Simulation summary

When MgHgTe2 in No. 156 is calculated with PBEsol, the 193 nm extinction coefficient is 2.151.
We ran PBEsol on ZnMg4S5 in No. 166 and found that its 193 nm extinction coefficient is 2.407.
We ran PBEsol on GaAlAg2Se4 in No. 82 and found that its 193 nm extinction coefficient is 2.039.
We ran PBEsol on CsTaSb2O8 in C2/m (remark: doubtful: two programs disagree under PBEsol) and found that its 193 nm extinction coefficient is 1.036.
We ran PBEsol on CuIrW in No. 107 (remark: doubtful: two programs disagree under PBEsol) and found that its 193 nm extinction coefficient is 2.530.
When MoScBa2O6 in No. 225 is calculated with PBEsol (remark: doubtful), the 193 nm extinction coefficient is 0.920.
We ran AK13 on ZrHfO6 in No. 6 and found that its 193 nm extinction coefficient is 0.357 and its static refractive index n(0) averaged over directions is 1.920.
When Ca4Zr3O10 in I4/mmm is calculated with PBEsol, the 193 nm extinction coefficient is 1.533.
We ran rev-vdW-DF2 on LiSbO2 in P4/nmm and found that its 193 nm extinction coefficient is 1.280.
When CuCsSe in No. 194 is calculated with PBEsol, the 193 nm extinction coefficient is 1.515.
When krypton in No. 225 (at 4 GPa) is calculated with HSE06+BSE, the 193 nm extinction coefficient is 0.000.
We ran PBEsol on NbTaIn2O8 in No. 3 (remark: doubtful: two programs disagree under PBEsol) and found that its 193 nm extinction coefficient is 1.404.
When lutetium(III) sulfide in No. 70 is calculated with r²SCAN (remark: doubtful), the 193 nm extinction coefficient is 1.465.
When K2SiBr6 in No. 87 is calculated with PBEsol, the 193 nm extinction coefficient is 1.335 and the static refractive index n(0) averaged over directions is 1.881.
When CaPbMo2O8 in I-4 is calculated with r²SCAN (remark: doubtful: two programs disagree under PBEsol), the 193 nm extinction coefficient is 0.835.
We ran PBEsol on CdAg2SiS2Se2 in No. 5 and found that its 193 nm extinction coefficient is 1.822.
When PtTl2F6 in P-3m1 (+3% uniaxial strain along [1-100]) is calculated with PBEsol (remark: doubtful: two programs disagree under PBEsol), the 193 nm extinction coefficient is 1.112.
When ScB3N4 in No. 38 (Ima2 order) is calculated with OFR2 (remark: doubtful: a label or description may not fit the structure that was computed), the 193 nm extinction coefficient is 1.149.
When KNbO3 in Pm-3m (+3% uniaxial strain along [001]) is calculated with r²SCAN (remark: doubtful: two programs disagree under PBEsol), the 193 nm extinction coefficient is 0.612.
When Pb4MgSeTe4 in I4/mmm is calculated with PBEsol, the 193 nm extinction coefficient is 1.797.
When TiCdCl6 in No. 148 is calculated with PBEsol, the 193 nm extinction coefficient is 0.805.
When CoRb3H6 in No. 225 is calculated with PBEsol, the 193 nm extinction coefficient is 0.861, the average high-frequency dielectric constant is 3.620, the static refractive index n(0) averaged over directions is 1.903 and the double refraction (ne − no) is 0.000.
We ran r²SCAN on ZrSnO3 in No. 38 and found that its 193 nm extinction coefficient is 2.039.
We ran r²SCAN on dicalcium ruthenate in No. 64 (at 8 GPa) (remark: doubtful: two programs disagree under PBEsol) and found that its 193 nm extinction coefficient is 1.017.